First-principles data

Compound & Symmetry & System & Method & Remark & Result \\
\hline
wurtzite ZnO & P63mc, no. 186 & Cu_Zn-F_O associate & HSE06 & - & Eb (Cu_Zn^{0} + F_O^{+1} -> (Cu_Zn-F_O)^{+1}, energy cost of separating the pair) 0.34 eV; Eb (Cu_Zn^{0} + F_O^{+1} + e⁻ -> (Cu_Zn-F_O)^{0}, energy cost of separating the pair) 0.76 eV \\
PtSeO3 & C2/m & - & r²SCAN+rVV10 & - & E_exf per unit area 26.1 meV/Å^2; E_exf 62 meV per atom; IE (monolayer) 4.01 eV; electron affinity of the monolayer 3.55 eV \\
Y2Co17 & R-3m & (10-11) surface, ending in half a plane of Co over YCo2 & r2SCAN & - & outward relaxation of surface Co atoms relative to the slab center -0.09 angstrom \\
TaAgAu & P4/nmm & (101) surface, ending in half a plane of Au over TaAg & r2SCAN & - & specific surface energy 1.68 J m-2 \\
2H-CuAlO2 & P63/mmc & O vacancy & r²SCAN with HSE06 band edges & further charges may be stable & emission linewidth at room temperature for electron capture by the +1 charge state 0.47 eV \\
NaPrO2 & I41/amd, no. 141 & Cl_O center, growth conditions giving the lowest defect formation energy & r²SCAN with HSE06 band edges & further charges may be stable & formation energy at the VBM for charge state +1 -1.43 eV; formation energy at the VBM for charge state -1 8.07 eV \\
Mn0.733Sc0.267Ni & Pm-3m, no. 221 & chemically disordered alloy & r2SCAN & - & mean abs. μ_spin in Mn spheres 3.78 μ_B; mean abs. μ_spin in Sc spheres 0.12 μ_B; mean abs. μ_spin in Ni spheres 0.80 μ_B \\
AgPdCl4 & P-1 & - & r²SCAN+rVV10 & - & ΔHf -0.63 eV per atom \\